PET-OMAD-S (machine-learned potential) gives hexagonal NaGeP in P63mc a bulk modulus of 42 GPa.
DFT (r2SCAN) gives cubic IrCo3Ti4As4 in P-43m a bulk modulus of 179 GPa.
MACE-MPA-0+D3(BJ) (machine-learned potential) gives monoclinic Lu4S5O3 in Cm a bulk modulus of 79 GPa.
DFT (PBEsol) predicts that orthorhombic ordered LaGa0.5Al2.5 in Amm2 has a bulk modulus of 68 GPa.
PET-OMAD-S (machine-learned potential) gives monoclinic ordered Si4Sn1.5Ge1.5C in C2 a bulk modulus of 81 GPa.
Stillinger-Weber (force field) predicts that monoclinic HgCd5S3Se3 in Cm has a bulk modulus of 58 GPa.
DFT (PBEsol) predicts that orthorhombic GaIn2P2Sb in Imm2 has a bulk modulus of 62 GPa.
PET-OMat-S+D3(BJ) (machine-learned potential) gives monoclinic Ag2Ba2S2Se in C2/m a bulk modulus of 44 GPa.
hybrid DFT (HSE06) gives tetragonal Zn2Au2Sr in I4/mmm a bulk modulus of 63 GPa.
SevenNet-0 (machine-learned potential) predicts that tetragonal GaRh2BaAs in I4mm has a bulk modulus of 53 GPa.
DFT (PBEsol) gives Rb2ZnAsH in P21/m a bulk modulus of 20 GPa.
DFT (r2SCAN) gives rhombohedral ordered MgAl0.5Ga1.5O4 in R-3m a bulk modulus of 191 GPa.
DFT (PBEsol) gives rhombohedral Y3La2 in R-3m a bulk modulus of 37 GPa.
hybrid DFT (HSE06) gives monoclinic Al4AgTi3 in P2/m a bulk modulus of 115 GPa.
PET-OMat-S (machine-learned potential) predicts that tetragonal Pt3Co in P4/mmm has a bulk modulus of 203 GPa.
DFT (r2SCAN) gives hexagonal Sn2V in P6222 a bulk modulus of 101 GPa.
PET-OMat-S (machine-learned potential) gives trigonal ordered TiTa0.5Nb0.5C in P3m1 a bulk modulus of 172 GPa.
DFT (PBEsol) predicts that orthorhombic Bi2S2Se in Immm has a bulk modulus of 39 GPa.
PET-OMat-S (machine-learned potential) gives trigonal Hf2C in P-3m1 a bulk modulus of 144 GPa.
rVV10 gives SiTe in Cmc21 a bulk modulus of 30 GPa.
DFT (PBEsol) predicts that trigonal CoSb2O6 in P-31m (remark: not the ground state) has a bulk modulus of 145 GPa.
MACE-MPA-0 (machine-learned potential) gives Ag2Ti2HfS6 in P-31m a bulk modulus of 70 GPa.
DFT (PBEsol) predicts that orthorhombic MnReTa2 in Pmma has a bulk modulus of 278 GPa.
rVV10 predicts that monoclinic ordered Hf0.4Zr0.6Se2 in C2/m has a bulk modulus of 36 GPa.
EAM (force field) predicts that rhombohedral AlCu2Ni in R3m (remark: doubtful: it relaxed to a cell whose proportions differ from the given one's by over 8%) has a bulk modulus of 77 GPa.
PET-MAD-S 1.6 (machine-learned potential) predicts that tetragonal Zn8InMg3Ca2 in P-4m2 has a bulk modulus of 53 GPa.
SevenNet-l3i5 (machine-learned potential) gives Sr4Nb3SbO14 in Cm a bulk modulus of 100 GPa.
DFT (PBEsol) predicts that trigonal AlCu2Ni3 in P-3m1 has a bulk modulus of 191 GPa.
PET-OMat-S (machine-learned potential) gives monoclinic In8Cu2Li2As3PS8 in Pm a bulk modulus of 49 GPa.
DFT (PBEsol) predicts that monoclinic Zn2Pt2Ti in C2/m has a bulk modulus of 185 GPa.
r²SCAN+D3(BJ) predicts that orthorhombic ordered TaMo0.5W0.5S4 in Pmm2 has a bulk modulus of 58 GPa.
MACE-MPA-0 (machine-learned potential) predicts that SrMg2Au in Cmcm has a bulk modulus of 29 GPa.